First-principles data

a free-standing (111) film of 5 cation layers cut from polar orthorhombic (Pca21) ZrO2, polar axis c, with 6 H2O taken up on each face per 46 Å² cell
functional: r2SCAN+rVV10
remark: not checked against measurements
bulk energy of the parent phase with respect to monoclinic P21/c bulk: 34.8 meV per cation